First-principles data

[r²SCAN+rVV10] PbCd2Te4 (#121): net magnetization = 0.00 μB/atom
[r²SCAN] CaYGe2 (#12): net magnetization = 0.00 μB/atom
[r²SCAN] FeCo2Rh9 (P-3m1): net magnetization = 1.00 μB/atom
[HSE06] MgNiTi3SnO10 (#10): net magnetization = 0.00 μB/atom
[r²SCAN+rVV10] Cs2Cd3TeS3 (#33): net magnetization = 0.00 μB/atom
[r²SCAN+rVV10] BiTe2 (P-3m1): net magnetization = 0.00 μB/atom
[HSE06] La2MgO4 (#55): net magnetization = 0.00 μB/atom
[r²SCAN+rVV10] MoTe2O7 (#31): net magnetization = 0.00 μB/atom
[r²SCAN] Er5Os3Ag2 (P4/mmm) (remark: 4f moments left out): net magnetization = 0.00 μB/atom
[HSE06] Ca4Sb6O13 (#38): net magnetization = 0.00 μB/atom
[r²SCAN] ThCo2CAs (Cmcm): net magnetization = 0.00 μB/atom
[r²SCAN] ordered Ba0.5Sr0.5O (#166): net magnetization = 0.00 μB/atom